CuPt-ordered InGaP2 (space group R3m), (11-20) surface, 4.0 Å film / PBEsol+D3(BJ) / electron affinity: 3.74 eV
kesterite-type Cu2ZnSnS4, neutral Sn antisite on the Zn site, 32-atom simulation cell, with respect to the elemental phases / GGA-PBEsol / formation energy: 2.05 eV
(11-20)-oriented WSiC2 surface (space group P3m1, No. 156), thickness t = 4.6 Å / r²SCAN / density of states within about 0.2 eV of the Fermi level: 0.401 states/eV per atom
(110)-oriented B2 AuZn surface, thickness t = 11.2 Å / WC / density of states within about 0.2 eV of the Fermi level: 0.250 states/eV per atom
W3MoS2Te6 (space group Pm, No. 6) / LDA / density of states within about 0.4 eV of the Fermi level: 0.323 states/eV per atom
Ag2In3 (space group P-3m1, No. 164) / PET-OMat-S (machine-learned potential) (remark: without LO-TO splitting) / highest zone-center phonon: 145 cm-1
SnGe2SiO8 (space group P-1, No. 2) / rigid-ion Morse (force field) / shear modulus (Hill average): 143.9 GPa / Young's modulus (Hill average): 366.5 GPa
tetragonal WSi2 (space group I4/mmm), Ti substituting for W, under +2% of biaxial strain in the (001) plane, 1 in 9 / PET-MAD-S 1.6 (machine-learned potential) / substitution energy: -0.40 eV
WMoSi4 (space group P21/m, No. 11), Si-site Bi (next to 3 Mo, 5 Si and 2 W), 12.5% Bi doping / r²SCAN / density of states within about 0.4 eV of the Fermi level: 0.225 states/eV per atom
MgHfTiO5 (space group C2/m, No. 12), Hf-site Zr, substituted fraction x = 1/6 / PET-OMat-S (machine-learned potential) / substitution energy: 0.40 eV
1T-HfS2 (space group P-3m1, No. 164), neutral S self-interstitial, supercell size: 27 atoms, chemical potential limit: S-rich / optB88-vdW (remark: doubtful: it includes the strain energy of another functional's geometry) / formation energy: 1.72 eV
(010)-oriented Si2P2S surface (space group Cmc21, No. 36), thickness t = 12.5 Å / SevenNet-0 (machine-learned potential) / surface energy: 0.51 J/m2
(11-20)-oriented WC-type ZrS surface, thickness t = 5.2 Å / GGA-PBE / mean distance to the nearest neighbour: 2.588 Å / distance between the film's outermost nuclei: 3.703 Å / shortest distance between two atoms: 2.576 Å
rock-salt TiN (space group Fm-3m, No. 225), N-site C, substituted fraction x = 1/16 / GGA-PBE (remark: doubtful) / substitution energy: 1.50 eV
Y2ScInAlN5 (space group Imm2, No. 44) / SevenNet-l3i5 (machine-learned potential) / volume: 12.7 Å³/atom
Ge2Sb2Se2TeS2 (space group Cm, No. 8) / GGA-PBE / density: 4.898 g/cm³ / mean distance to the nearest neighbour: 2.586 Å / lattice constant a: 12.96 Å / lattice constant b: 5.704 Å / lattice constant c: 9.323 Å / β of the conventional cell: 133.4 °